Simulation summary

rigid-ion Morse (force field) predicts that ordered Zr0.25Ti0.75O2 in P2/m (+1.5% (100) biaxial strain) has a strain-induced change in total energy of 5.611 meV per atom and a mean in-plane stress σ_∥ (positive = tensile) of 5.361 GPa.
GFN1-xTB (tight binding) gives ordered Sn0.5Ge0.5Bi2Te4 in C2/m (-2.25% biaxial strain in (001), no Poisson relaxation) (remark: doubtful: it relaxed to a cell whose proportions differ from the given one's by over 8%) a strain-induced change in total energy of 14.18 meV per atom and a mean in-plane stress σ_∥ (positive = tensile) of -3.187 GPa.
PET-OMat-S (machine-learned potential) predicts that ordered In0.75Ga0.25As0.5Sb0.5 in R3m (under uniaxial strain of -1% in the [11-20] direction) has a strain-induced change in total energy of 0.622 meV per atom and an axial stress under uniaxial loading (tensile positive) of -0.614 GPa.
MACE-MPA-0 (machine-learned potential) gives a two-dimensional crystal of ordered InTe0.25Se0.625S0.125 (uniaxial strain of +3% in the sheet plane, transverse to the shortest primitive vector, no Poisson relaxation) a strain-induced change in total energy of 4.855 meV per atom and a uniaxial membrane stress (negative in compression) of 1.363 N/m.